First-principles data

[LAK on r2SCAN geometries] amorphous InGaZnO4 quenched at 270 K/ps, O atom (bonded to 1 In, 1 Ga and 1 Zn; 2.76 Å from the defect) at an O vacancy holding two H (charge 0; as two H on metals; the missing O was bonded to 2 In, 1 Ga and 1 Zn; nearest metals Ga at 1.8 Å, In at 2.2 Å, In at 2.3 Å, Zn at 2.3 Å and In at 3.6 Å) (remark: such values missed their lab check; a learned potential made the glass): ¹⁷O QCC (C_Q) = -2.40 MHz
[B3LYP-D4/C-PCM with no outer waters] [Ni(HO2)2(H2O)4] (solvent: water), octahedral, triplet, ligand bound by 2 O, protonated at O ×2; ligand, in any protonation state: peroxide: d(Ni–O_ligand) = 2.020 Å, Ni–OH2 bond length = 2.141 Å
[HSE06 + Boltzmann transport with a constant mean free path] ZnIr2B2 (I4/mmm), r2SCAN-optimized geometry (remark: the same calculation in r2SCAN missed its lab check; so anisotropic that a polycrystal's value can lie far from the mean): ordinary low-field Hall coefficient R_H for B ∥ a at 295 K (negative for electrons) = 47.1 ×10⁻¹⁰ m³/C, R_H (ordinary, B → 0, B ∥ c, T = 295 K, negative if electron-like) = -6.83 ×10⁻¹⁰ m³/C, orientationally averaged weak-field ordinary Hall coefficient at 295 K = 29.1 ×10⁻¹⁰ m³/C
[PBEsol] polar orthorhombic Hf0.5Zr0.5O2 (space group 29) with cation-site Sr at 3.12% and compensating O vacancies on 1.56% of the O sublattice, (001) film, +1% biaxial strain, Zr16Hf15SrO63 SQS cell, single domain, axis 1 = long axis, axis 3 ∥ P (fluorite reference) (remark: not checked against measurements): piezoelectric charge constant d33,f of a clamped film, perpendicular to the film plane = -4.87 pm/V
[r2SCAN on r2SCAN+rVV10 geometries] (101) surface of α-cristobalite SiO2 bearing 2.4 trimethylsiloxy and 2.4 OH groups per square nanometer, intact adsorbed MeOH, adsorbed at an areal density of 0.61/nm² (remark: one of several forms of this termination): adsorbate-induced vacuum level shift relative to the adsorbate-free surface = -0.05 eV
[optB88-vdW//rev-vdW-DF2] SiCl2OC(CH3)(CHC(CH3)(O)) adsorbed on Si-terminated IrSi(011) (axes b < a < c) (remark: the same calculation in rev-vdW-DF2 missed its lab check; some starts fell apart, so it may be short-lived): formation energy with respect to gaseous CH4, H2O, SiH4, HCl and H2 = 0.22 eV
[HSE06] N vacancy near the pseudomorphic Al0.25Ga0.75N/GaN(0001) interface, GaN (000-1) N-face against Al0.25Ga0.75N, interface 2, 6.2 Å into GaN, site bonded to 4 Ga (remark: one site in one model): total spin magnetic moment (q = -1) = 0.00 Bohr magnetons, d(Ga–Ga), shortest across the vacancy in the -1 charge state = 2.66 Å
[PBEsol] polar orthorhombic HfO2 (space group 29) with cation-site Sr at 3.12% and compensating O vacancies on 1.56% of the O sublattice, (001) film, -3% biaxial strain, Hf31SrO63 SQS cell, homogeneous polarization switching via Pbcm with O crossing the cation planes (remark: the same calculation in r2SCAN+rVV10 missed its lab check; real films switch at far lower fields): intrinsic coercive field from max. dE/dP along the path, forward switching = 21.9 MV/cm, E_c,int from the path's maximum slope, backward direction = 19.6 MV/cm
[ωB97M-V//ωB97X-D3(BJ)] gas-phase dissociative electron attachment e⁻ + BBr3(OMe2) → BBr2(OMe2)⁻ (as loosely held pieces) + Br (remark: not checked against measurements): reaction threshold energy from thermochemistry at 0 K = 2.92 eV
[optB86b-vdW] R-stacked bilayer WSe2 sliding from the AbA BcB to the AbA CaC configuration, strain: -1% biaxial, stacking order: bottom → top, anions: uppercase (remark: not checked against measurements; sensitive to the choice of valence shells): interlayer cohesive energy = 24.77 meV/Å^2, sliding energy barrier = 15.10 meV per unit cell, interlayer sliding barrier per unit area = 1.637 meV/Å^2, ideal interlayer shear strength = 440 MPa
[DD-r2SCAN + one-dimensional multiphonon theory with HSE06 coupling] β-Si3N4 (P63/m), interstitial Ir, net spin 1 μB at charge +2 and 2 μB at charge +1 (remark: the carrier changes its orbital on the way; from an extrapolated curve; other routes probably dominate; depends on where the coupling is taken; such values missed their lab check badly, and real capture can be far faster): direct multiphonon hole capture cross-section at 300 K, charge state +1 = 1.8e-22 cm²
[HSEsol] bixbyite In2O3 (Ia-3), Sc on In's site, in its lowest form at each charge (remark: the supercell may bias an open shell's anisotropy; not checked against measurements): lowest principal value of the force dipole tensor at defect charge q = +1, Fermi level at the top of the valence band (positive when it dilates the crystal) = -3.4 eV, second-largest principal value of the elastic dipole tensor P_ij at q = +1 with the Fermi level at the valence band edge (positive sign for expansion) = 0.1 eV, largest principal value of the elastic dipole tensor in charge state +1 with the Fermi level at the VBM (positive for lattice expansion) = 0.7 eV